DFT results

formula & symmetry & functional & result \\
\hline
rhombohedral Ru4FeV3 & R-3m & DFT (r2SCAN) & shortest V–Ru distance 2.53 angstrom; shortest Fe–Ru distance 2.61 angstrom \\
monoclinic Mo2ZnBa3O9 & C2 & r2SCAN+U & average Bader volume of Ba 21.2 Å^3; average Bader volume of Zn 8.7 Å^3; average Bader volume of Mo 9.3 Å^3; average Bader volume of O 12.4 Å^3 \\
tetragonal Np2Rb3O5F2 & I4/mmm & DFT (r2SCAN) & valence-band effective DOS at 300 K 4.2e+20 cm⁻³; E(VB) − E(VB−1) in the spin channel of the valence-band maximum 0.00 eV; depth of the opposite-spin valence-band top below the VBM 1.76 eV \\
cubic VLiRb2F6 & Fm-3m & r2SCAN+U & shortest V–F distance 1.96 angstrom; shortest Li–F distance 2.14 angstrom; shortest Rb–F distance 2.90 angstrom \\
tetragonal RuBaSi & P4/nmm & DFT (r2SCAN) & real part ε_1 of the complex permittivity for 633 nm light 4.6; imaginary part of the dielectric function at 633 nm 7.5 \\
rhombohedral CdMg3Br8 & R-3m & r2SCAN with spin–orbit coupling & r²SCAN energy gap with spin-orbit interaction 3.79 eV \\
SrB2H6 & R3m & hybrid DFT (HSE06) & calculated band gap E_g 5.63 eV \\
tetragonal Cu2RaO2 & I4_1/amd & DFT (r2SCAN) & Ra-site V_zz -13.3 ×10²¹ V/m²; quadrupole asymmetry parameter for radium 0.00; Cu-site V_zz -9.86 ×10²¹ V/m²; quadrupole asymmetry parameter for copper 0.50; Cu quadrupolar coupling constant C_Q (absolute value) 52.5 MHz; position of the highest-frequency peak in the copper NQR spectrum 27.3 MHz \\